DFT results

Compound	Symmetry	System	Method	Remark	Surface energy σ [J/m2]
Nb3OSnTi5 (010)	C222_1, No. 20	-	GGA-PBEsol	-	2.02
RuIr3Zn12	P-6m2	(10-10) surface	r²SCAN	-	1.12
Os3Sc2W (10-10)	P-3m1, No. 164	-	r²SCAN	-	2.61
NiPt3Si4 (210)	Pm, No. 6	spin-paired calculation	r²SCAN	-	1.47
PbRaS2 (110)	P2_1/c, No. 14	-	r²SCAN	-	0.34
silver metaantimonate (11-26)	R-3c, No. 167	-	r²SCAN	may be polar	1.15
Ba3Si2Sr (001)	P2_1/m, No. 11	-	GGA-PBEsol	-	0.51
Be11PdSe12 (01-11)	P321, No. 150	-	r²SCAN	-	0.00
Be4Ga4SbAs3Te4	P2221	(021) surface	r2SCAN+rVV10	-	0.71
Fe2P-type dimanganese phosphide (10-10)	P-62m, No. 189	-	r²SCAN	-	1.66
BaCaO6Ti2 (001)	Pmc2_1, No. 26	-	r²SCAN	-	1.29
IrLaO3 (121)	Pnma, No. 62	-	r²SCAN	-	1.55